DFT results

Crystal; Symmetry; System; Functional; Remark; Result
WCeBa2S6; P4/mmm; -; WC; doubtful; density of states within about 0.2 eV of the Fermi level 0.477 states/eV per atom
CsCl-type RuNb; -; -; AM05; -; "density of states within about 0.2 eV of the Fermi level 1.519 states/eV per atom; mean Fermi velocity 3.319 10⁵ m/s"
Cd5Mg3Y2; Amm2; -; r2SCAN; -; density of states within about 0.2 eV of the Fermi level 0.486 states/eV per atom
antiperovskite Ca3GeN; -; -; MS2; -; density of states within about 0.2 eV of the Fermi level 0.728 states/eV per atom
Sn2BaPAs; P4mm; at a pressure of 1.5 GPa; PBEsol; doubtful; density of states within about 0.2 eV of the Fermi level 0.410 states/eV per atom
BiSb3Te6; Cm; under biaxial strain of +2% in the (001) plane; PBE+D3(BJ); doubtful: the k-mesh, or the interpolation on it, may be too coarse; density of states within about 0.2 eV of the Fermi level 0.086 states/eV per atom
Mo6Ti; Fmmm; under biaxial strain of -2.4% in the (010) plane; LDA; -; density of states within about 0.2 eV of the Fermi level 0.677 states/eV per atom
RhLaGe3; I4mm; under biaxial strain of +2% in the (001) plane; PBE; -; "density of states within about 0.2 eV of the Fermi level 0.380 states/eV per atom; energy relative to the unstrained cell 7.537 meV/atom; mean in-plane stress, positive in tension 2.948 GPa"